{"formula": "CrRh2", "sg": "Cmcm", "case": "(010) surface, 20.5 Å film", "xc": "HSE12s", "remark": "doubtful: it includes the strain energy of another functional's geometry", "surface energy [J/m²]": 2.83}
{"formula": "AgIn5Te8", "sg": "P-42m", "case": "As substituting for Te (next to 3 In), 1 in 16", "xc": "HSE06", "computed gap between filled and empty levels [eV]": 0.000, "net spin moment of the cell [μB]": 1, "largest spin moment on one atom [μB]": 0.169}
{"formula": "Ge₁₅SbS₂Se₁₂Te₂", "sg": "No. 8", "xc": "LAK", "computed widest gap near the Fermi level [eV]": 0.799, "computed gap between filled and empty levels [eV]": 0.000}
{"formula": "PtNi₂Ag₃O₆", "sg": "No. 12", "case": "neutral Ni on the Ag site (site 1 of 2), 36-atom supercell, referenced to the pure elements", "xc": "mBEEF", "remark": "doubtful: it includes the strain energy of another functional's geometry", "defect formation energy [eV]": 0.15}